Simulation summary

SrMgTl2Cl6 [R-3] by MACE-MPA-0 (machine-learned potential) (remark: without LO-TO splitting) → highest-frequency Γ mode without LO–TO splitting 238 cm⁻¹
FePdPt2 [P4/mmm, tetragonal], -1.5% [110] uniaxial strain by EAM (force field) (remark: without LO-TO splitting) → highest-frequency Γ mode without LO–TO splitting 229 cm⁻¹
AgAuCuVTe4 [P222, orthorhombic] by r²SCAN (remark: without LO-TO splitting) → highest-frequency Γ mode without LO–TO splitting 271 cm⁻¹
Cs2NaInF6 [Fm-3m, cubic] by r²SCAN (remark: without LO-TO splitting) → highest-frequency Γ mode without LO–TO splitting 479 cm⁻¹
V5Pt [Cmmm], on the lattice of Ta5Pt by MACE-MPA-0 (machine-learned potential) (remark: without LO-TO splitting) → highest-frequency Γ mode without LO–TO splitting 125 cm⁻¹
LaHf2Cd3In6 [C2/m], on the lattice of LaHf2Zn3In6 by GGA-PBEsol (remark: without LO-TO splitting) → highest-frequency Γ mode without LO–TO splitting 210 cm⁻¹
YCuNiGe2 [I-4m2, tetragonal] by PET-OMat-S (machine-learned potential) (remark: without LO-TO splitting) → highest-frequency Γ mode without LO–TO splitting 243 cm⁻¹
Fe3As2 [P-3m1, trigonal], keeping the Ru3As2 lattice by HSE06 (remark: doubtful; without LO-TO splitting) → highest-frequency Γ mode without LO–TO splitting 273 cm⁻¹
MgO2 [Pa-3, cubic], (001)-plane biaxial strain: -2% by r²SCAN (remark: without LO-TO splitting) → highest-frequency Γ mode without LO–TO splitting 925 cm⁻¹
WV2C3 [Amm2, orthorhombic] by GGA-PBEsol (remark: without LO-TO splitting) → highest-frequency Γ mode without LO–TO splitting 635 cm⁻¹
Sc4Au3In [R-3m, rhombohedral], 3 GPa by GGA-PBEsol (remark: without LO-TO splitting) → highest-frequency Γ mode without LO–TO splitting 232 cm⁻¹
ZrSb2 [I4/mcm, tetragonal] by HSE06 (remark: without LO-TO splitting) → highest-frequency Γ mode without LO–TO splitting 261 cm⁻¹
V4GaGe [P4/mmm] by HSE06 (remark: without LO-TO splitting) → highest-frequency Γ mode without LO–TO splitting 360 cm⁻¹
NbV3C4 [Pmm2, orthorhombic] by GGA-PBEsol (remark: without LO-TO splitting) → highest-frequency Γ mode without LO–TO splitting 699 cm⁻¹
Ag3AuSe2 [R32, rhombohedral], +2% [11-20] uniaxial strain by r²SCAN (remark: without LO-TO splitting) → highest-frequency Γ mode without LO–TO splitting 203 cm⁻¹
CaTiCu2 [P4/mmm, tetragonal] by MACE-MPA-0 (machine-learned potential) (remark: without LO-TO splitting) → highest-frequency Γ mode without LO–TO splitting 195 cm⁻¹
Y2AlN3 [Immm, orthorhombic], (010)-plane biaxial strain: +0.8% by r²SCAN (remark: without LO-TO splitting) → highest-frequency Γ mode without LO–TO splitting 583 cm⁻¹
Cd6S3Se2Te [R3m, rhombohedral] by GGA-PBEsol (remark: without LO-TO splitting) → highest-frequency Γ mode without LO–TO splitting 288 cm⁻¹
Ag3Ga [Pm-3m], +1.6% biaxial strain in the (111) plane, other dimensions held by r²SCAN (remark: without LO-TO splitting) → highest-frequency Γ mode without LO–TO splitting 148 cm⁻¹
RuAu3 [Cmmm, orthorhombic] by PET-MAD-S 1.6 (machine-learned potential) (remark: without LO-TO splitting) → highest-frequency Γ mode without LO–TO splitting 175 cm⁻¹
ordered In0.75Al0.25P0.25As0.75 [R3m, rhombohedral], -1.5% [1-100] uniaxial strain by r²SCAN (remark: without LO-TO splitting) → highest-frequency Γ mode without LO–TO splitting 365 cm⁻¹
ordered AuScSe0.5S1.5 [Cm, monoclinic] by GGA-PBEsol (remark: without LO-TO splitting) → highest-frequency Γ mode without LO–TO splitting 354 cm⁻¹
Hf2GaN [P63/mmc, hexagonal], uniaxial strain ∥ [1-100]: +1.5%, transverse dimensions constant by GGA-PBEsol (remark: without LO-TO splitting) → highest-frequency Γ mode without LO–TO splitting 546 cm⁻¹
In3SbTe2 [Immm], on the lattice of Sc3SbTe2 by GGA-PBEsol (remark: without LO-TO splitting) → highest-frequency Γ mode without LO–TO splitting 177 cm⁻¹